Within HSE06 without dispersion (on r²SCAN+rVV10's structures), sodium tellurate dihydrate (space group C2/m, no. 12) (scheme: MBD-FI, parts: layers) is found to have a HSE06 interlayer binding energy without van der Waals correction of 30.6 meV/Å².